crystal & space group & system & method & remark & result \\
\hline
OsYB2 & No. 62 & r2SCAN-relaxed structure, b < a < c & HSE06 + Boltzmann transport with a constant mean free path & not checked against measurements & transverse Lorentz-force magnetoresistance Δρ/ρ (mean over three axes, B × MFP = 100 T nm) 2.4 %; transverse Lorentz-force magnetoresistance Δρ/ρ (mean over three axes, B × MFP = 1000 T nm) 71 %; longitudinal orbital MR ratio [ρ(B) − ρ(0)]/ρ(0) at Bℓ = 100 T nm, three-axis mean 1.1 %; longitudinal orbital MR ratio [ρ(B) − ρ(0)]/ρ(0) at Bℓ = 1000 T nm, three-axis mean 18 % \\
magnesium oxide (MgO) & - & nitrogen on the oxygen site (NO), defect charge -1, carrier-phonon scattering not included & PBEsol (partly with r2SCAN force constants) + T-matrix and Boltzmann transport & the same calculation in r2SCAN missed its lab check on dopants that give free carriers; the defect's scattering is probably a little low & lattice contribution to the thermal conductivity at room temperature with 1 × 10¹⁷ defects per cm³ 54.2 W/mK; κ_lat(300 K) at a defect concentration of 1×10¹⁸ cm⁻³ 54.2 W/mK; κ_lat(300 K) at a defect concentration of 1×10¹⁹ cm⁻³ 53.9 W/mK; lattice thermal conductivity (LTC) with 1 × 10^20 defects/cm^3 at room temperature 51.2 W/mK; kL (300 K, defect conc. 1e21 cm⁻³) 39.4 W/mK \\
(101)-oriented α-cristobalite SiO2 with single ≡Si–OH groups at a surface concentration of 4.9 nm⁻² & - & reaction O-H* + SiMe3(NMe2) → O-SiMe3* + HNMe2 (SiMe3(NMe2) = (dimethylamino)trimethylsilane), A = 1.63 nm², P = 10 Pa & transition-state theory on HSE06-D3(BJ)//r2SCAN+rVV10 & r2SCAN+rVV10 missed its lab check on sticking probabilities & Arrhenius activation energy at 250 °C, relative to the adsorbed state 0.73 eV; log10 of the surface reaction rate constant relative to the adsorbed state, k in s⁻¹, T = 250 °C 4.4; log10 of the backward rate constant (s⁻¹) at 250 °C 2.3; log10 of the reaction probability per impingement at T = 250 °C -4.4 \\
otherwise H-covered Si(110) & - & band of the antisymmetric stretch of H bonded to two Si (one mode per cell) at the reacting site after the step SiH2Cl* → SiH* + HCl(g) (at two bonded surface atoms (Si-SiH2Cl and Si-H)), 1.3 nm² cell & r2SCAN+rVV10 & not checked against measurements; this method's intensities are noisy on Si and Ge, and weak ones by twofold or more; the product may have lower forms & IR intensity per cell with the field normal to the surface 58 km/mol \\
wurtzite AlN & P63mc & Mo on Al's site, with the pure elements as reservoirs & r2SCAN with HSE06 band edges & not checked against measurements & energy of defect formation with the Fermi level at the gap centre 4.63 eV; thermodynamically stable charge state at EF = E_VBM + Eg/2 1 e \\
gaseous MnO3 & - & name: manganese trioxide & ωB97M-V//ωB97X-D3(BJ) & - & Mn 3d character of the added electron's orbital in the geometry-optimised anion 73 %; O 2p character of the added electron's orbital in the geometry-optimised anion 13 %; Mn 4s character of the added electron's orbital in the geometry-optimised anion 13 %; root-mean-square (RMS) radius of the orbital occupied by the extra electron in the geometry-optimized anion 1.1 Å \\
Ru(0001) (clean surface) & - & reaction HfCl4 → HfCl3* + Cl* at a full inhibitor layer of bis(dimethylamino)dimethylsilane (bound by SiMe2(NMe2)2 → SiC6H17N2* + ½ H2; 1.9 per nm²), less one molecule per cell,, 1.57 nm² supercell & r2SCAN+rVV10 & - & q_Bader of the reacting Hf atom at the transition state 2.02 e; q_Bader of the reacting Cl atom at the transition state -0.60 e \\
gas-phase reaction Mo(allyl) → Mo + allyl & - & - & CCSD(T)//ωB97X-D3(BJ) & not checked against measurements & bond strength (BDE, 0 K) 1.82 eV \\
an O vacancy near the interface of HfO2/SiO2 on Si(001) & - & 0.5 Å into the amorphous SiO2 from interface 2, the first interface of SiO2 with HfO2, at a site bonded to 2 Hf + 1 Si & r²SCAN & one site in one model; the defect moves or rebonds away from this site; a nearby site is lower; a lower state of another sort isn't counted; the same calculation in HSE06 missed its lab check & U_eff = E(q+1) + E(q−1) − 2E(q) at q = +1 -1.27 eV \\
CoAl & Pm-3m & free-standing 0.41 nm thick (111) film, 5 atomic layers, both faces Al-terminated, 300 K, current along [10-1] & r2SCAN on rescaled PBEsol geometries & not checked against measurements & ballistic conductance per unit width for a Fermi level shift of -0.2 eV 5.43 G₀/nm; ballistic conductance per unit width for a Fermi level shift of -0.1 eV 5.71 G₀/nm; ballistic conductance per unit width for a Fermi level shift of +0.1 eV 3.14 G₀/nm; ballistic conductance per unit width for a Fermi level shift of +0.2 eV 3.49 G₀/nm \\
Ni→Al substitution (Ni in place of Al) at the Σ3 (111)[1-10] symmetric tilt GB in CsCl-structure NiAl & - & 1 antisite/0.57 nm² & r²SCAN & not checked against measurements & Rice-Wang change in cleavage energy per antisite atom, negative when the antisite atom embrittles, with the atom at its minimum-energy site on either fracture surface -0.16 eV; change in the work of separation per unit area for an antisite atom at its lowest-energy site on either of the two fracture surfaces -0.05 J m-2; ΔE_seg (free surface) for an antisite atom moving from a bulk NiAl substitutional site to its lowest-energy site on either fracture surface, negative if bound -0.24 eV \\
Ga vacancy near the interface of Al2O3 on GaN(0001) & - & 4.2 Å into GaN from interface 2, N-face GaN (000-1) / Al2O3, 4-fold N coordination & HSE & one site in one model; the defect moves or rebonds away from this site; includes a wider rearrangement of the stack; not converged with the cell's size; an unsure charge correction; this method missed its lab check & E(+4/+3) − EV, with EV of GaN 0.25 eV; (+4/+3) charge transition level below the CBM of GaN 2.96 eV; +4/+3 trap level above the valence band edge of amorphous Al2O3 1.73 eV; CTL (+4/+3) depth below the a-Al2O3 CBM 3.71 eV \\
monoclinic HfO2 & P21/c & vacancy of O next to a vacancy of O, charge -1, spin 1/2, on the O site with 4 Hf at a mean 2.20 Å and the O site with 4 Hf at a mean 2.20 Å, about Ci symmetry, nucleus: Hf with 6 O at 2.05 to 2.26 Å, 3.42 Å from the atom with the most spin, mean of 2 alike & r2SCAN on HSE06 geometries & - & N↑ − N↓ in the atom's Voronoi cell 0.017 electrons \\
entrance-channel complex of the gas-phase IrCl(CO)3 + NH3 → IrH(NH2)Cl(CO)3 oxidative addition & - & singlet spin state & ωB97X-D3(BJ) & - & relative entropy at 298 K and 1 bar (vs. separated reactants) -135.8 J/(mol K); q_Hirshfeld (first reactant fragment) -0.20 e \\
a free-standing (001) film of 6 cation layers cut from monoclinic (P21/c) ZrO2 & - & with 2 NH3 taken up on each face per 27 Å² cell & r2SCAN+rVV10 & not checked against measurements & average bond length of 3-fold coordinated surface O 2.12 Å; mean QTAIM charge of surface O with 3 nearest-neighbour cations -1.32 e; mean metal–ligand bond length of surface OH species attached to 2 metal centres 2.16 Å; average Bader charge of surface OH bonded to 2 cations -0.72 e \\
In adatom on free-standing graphene with a hexavacancy (one six-membered ring missing) whose 6 rim atoms are replaced by O & - & transition state for permeation through the layer & r2SCAN+rVV10 & - & distance from the sheet's mid-plane 0.00 Å; In Bader charge 0.90 e; nearest-neighbor In–O distance 2.82 Å; E_def(sheet) 0.09 eV \\
an isolated pair of neutral V and Mn atoms & - & lowest electronic state found, head-on collision, by centre-of-mass energy & scalar-relativistic CCSD(T) & not checked against measurements; less sure, as one determinant describes the pair poorly & r_min(E = 1 eV) 1.449 Å; r_min(E = 3 eV) 1.364 Å; r_min(E = 10 eV) 1.227 Å \\
3C-silicon carbide & No. 216 & aluminum on the carbon site (AlC), net charge +3, 2 unpaired e⁻, Al relaxes off-site to a V-Al_i-like complex, 1E20 defects/cc, no scattering by free electrons or holes & r2SCAN + T-matrix and Boltzmann transport & this method missed its lab check on dopants that give free carriers; the defect's scattering is probably a little low; leaves out scattering by the defect's spin or reorientation & avg. phonon-defect relaxation rate 1/τ_def (f = 2 THz) 1.0 ns⁻¹; avg. phonon-defect relaxation rate 1/τ_def (f = 3 THz) 7.6 ns⁻¹; avg. phonon-defect relaxation rate 1/τ_def (f = 4 THz) 54 ns⁻¹; avg. phonon-defect relaxation rate 1/τ_def (f = 6 THz) 300 ns⁻¹; avg. phonon-defect relaxation rate 1/τ_def (f = 8 THz) 210 ns⁻¹; avg. phonon-defect relaxation rate 1/τ_def (f = 12 THz) 180 ns⁻¹ \\
wurtzite ZnO & P63mc & N on O's site, in its lowest form at each charge & DD-r2SCAN & not checked against measurements & relaxation volume in charge state 0 1.2 Å³; biaxial strain coefficient of the formation energy, (001) plane, tensile strain positive, charge state q = 0 -45 meV/%; strain sensitivity of the defect formation energy under [100] uniaxial tensile stress, signed minimum over orientations (q = 0) -21 meV/%; strain derivative of the defect formation energy for uniaxial stress along [100] (tensile strain positive), charge state 0, maximum over defect orientations -8 meV/% \\
amorphous Al2O3 with 7.2 OH per nm² & - & reaction O-H* + MoO2Cl2 → O-MoO2Cl* + HCl at a full inhibitor layer of benzotriazole (bound by benzotriazole + OH* → C6H4N3* + H2O; 3.6 per nm²), less one molecule per cell,, 1.11 nm² cell, gas at 10 Pa & transition-state theory on optB88-vdW//r2SCAN+rVV10 & not checked against measurements; one patch of a glass that a learned potential made; the slab has a lower form; with estimated vibrations & log10 of the net rate per site in s⁻¹ at 250 °C, ignoring competing reactions 2.4; log10 of the net rate per site in s⁻¹ at 400 °C, ignoring competing reactions 1.6; log10 of the net rate per site in s⁻¹ at 550 °C, ignoring competing reactions 1.1 \\
zinc blende Al0.75Sc0.25N doped with Ge on 18.8% of cation sites, charge-compensated by cation vacancies on 6.25% of cation sites & - & fully relaxed, single Al24Sc12Ge9N48 SQS & HSE06 on r2SCAN+rVV10 geometries & this method missed its lab check & calculated E_gap (counting any defect levels) 3.02 eV \\
W adatom on free-standing h-BN monolayer containing a four-atom nanopore (one N and its three nearest neighbours) with O in place of its 6 rim atoms & - & - & r2SCAN+rVV10 & this method missed its lab check & maximum binding energy over all sites, relative to the free atom (positive = bound) 0.45 eV; energy of the transition state for crossing the sheet, with the free atom as zero 1.02 eV; formation energy at the most stable site, referenced to bulk W 7.91 eV; E_f of the penetration transition state (μ_W = bulk W) 9.38 eV; energy at the most stable site relative to an adatom on the pristine sheet -0.10 eV; saddle-point energy for permeation through the sheet, relative to an adatom on the pristine sheet 1.36 eV \\
gaseous Cu(hfac)(OH2) & - & hfac: hexafluoroacetylacetonato & PBE0-D3(BJ) & - & dipole moment 5.71 D; HOMO level -6.27 eV; calculated ΔE_HOMO-LUMO 4.07 eV; E_ZPE 242.5 kJ/mol; standard molar entropy S°_m(298 K) 540 J/(mol K); harmonic wavenumber of the most intense infrared absorption 1187 cm^-1 \\
Cu6 cluster on Mo(110) & - & no chemical reaction with the support & RPBE & the same calculation in r2SCAN+rVV10 missed its lab check & energy of the heaped or upright form less the flat-lying form 0.86 eV \\